DFT results

DFT (PBEsol) gives OsSrCs₂O₆ (space group #225) an average volume per atom of 16.5 A^3/atom.